a dielectric-dependent hybrid + SOC predicts that the junction between β-AlGaO3 and β-Al1.5In0.25Ga0.25O3, strained to β-Ga2O3 (010) has a conduction band offset E_c(β-Al1.5In0.25Ga0.25O3) − E_c(β-AlGaO3) of -0.137 eV, a calculated band gap E_g of β-AlGaO3 of 6.116 eV and a calculated band gap E_g of β-Al1.5In0.25Ga0.25O3 of 6.176 eV.

r2SCAN+rVV10 with HSE06 band edges predicts that Bi2O2Se(101) with a SnSe2(0001) overlayer has a valence band offset E_v(SnSe2) − E_v(Bi2O2Se) of -0.83 eV.

r2SCAN+rVV10 with dielectric-dependent hybrid r2SCAN band edges predicts that CuInS2(101) with a CuAlSe2(101) overlayer (remark: not checked against measurements) has a valence band offset E_v(CuAlSe2) − E_v(CuInS2) of -0.18 eV and a conduction band offset E_c(CuAlSe2) − E_c(CuInS2) of 1.23 eV.

r2SCAN meta-GGA predicts that Au3Mo on amorphous HfSiO4 (remark: a learned potential made the glass; this method failed a lab check: effective work function on HfO₂) has an eWF of 4.853 eV.